Computed values

Mg3FeO4 (magnesium iron oxide) (C2/m, No. 12)
functional: r2SCAN+U
electron effective mass: 0.41 m_0

intermetallic Sc4NiCu2Ag (R-3m, No. 166)
functional: r²SCAN
reflectivity at 450 nm: 35 %
reflectivity at 550 nm: 36 %
reflectivity at 633 nm: 44 %
reflectivity at 650 nm: 46 %

Rb3Bi2Cl9 (P321)
functional: r2SCAN+rVV10
mean atomic volume: 32.2 Å³ per atom

Hg11Ga4As4Br16 (C2/m)
functional: r2SCAN+rVV10
formation energy per atom: -0.59 eV atom⁻¹

CsSrPSe4 (P21/m)
functional: r2SCAN+rVV10
mean Bader charge on cesium atoms: 0.82 e
mean Bader charge on strontium atoms: 1.53 e
mean Bader charge on phosphorus atoms: 0.54 e
mean Bader charge on selenium atoms: -0.72 e

Ba3Cu2Sb4 (barium copper antimonide) (C2/m, No. 12)
functional: r2SCAN+rVV10
Ba 5p PDOS per atom integrated over occupied states: 6.0
centroid of the occupied Ba 5p PDOS (EF = 0): -13.64 eV
Cu 3d PDOS per atom integrated over occupied states: 9.8
centroid of the occupied Cu 3d PDOS (EF = 0): -2.84 eV
Sb 5s PDOS per atom integrated over occupied states: 1.8
centroid of the occupied Sb 5s PDOS (EF = 0): -9.03 eV

Li2CuAs (P63/mmc)
functional: r²SCAN
incompressibility: 57 GPa

Sc4Se3S2 (C2/m, No. 12)
functional: r²SCAN
imaginary part of the interband dielectric function at 0.5 eV: 18
imaginary part of the interband dielectric function at 0.75 eV: 11
imaginary part of the interband dielectric function at 1 eV: 5.4
imaginary part of the interband dielectric function at 1.25 eV: 2.7
imaginary part of the interband dielectric function at 1.5 eV: 1.8
imaginary part of the interband dielectric function at 2 eV: 1.3

BiCr2TaO8 (bismuth chromium tantalum oxide) (Cmmm, No. 65)
functional: r2SCAN+U
total magnetic moment per atom: 0.00 Bohr magnetons per atom

Zr2Pd2In (P42/mnm)
functional: r²SCAN
main component Vzz of the EFG tensor at Pd: 5.80 ×10²¹ V/m²
Pd-site field-gradient asymmetry parameter: 0.53
magnitude of the Pd quadrupole coupling constant: 92.5 MHz
highest-frequency Pd NQR line: 26.4 MHz
main component Vzz of the EFG tensor at In: 10.0 ×10²¹ V/m²
In-site field-gradient asymmetry parameter: 0.00

PbCdIn2Cl6 (lead cadmium indium chloride) (P4mm, No. 99)
functional: r2SCAN+rVV10
formation energy per atom: -1.18 eV atom⁻¹

intermetallic Ba2AuIn (P2_1/m, No. 11)
functional: r²SCAN
In 5p PDOS per atom integrated over occupied states: 3.2
centroid of the occupied In 5p PDOS (EF = 0): -1.35 eV